Computed values

## Pr<sub>2</sub>TiO<sub>5</sub> (Pnma, No. 62)
r²SCAN+rVV10 results
remark: 4f moments left out
magnetization M: 0.0 μB/atom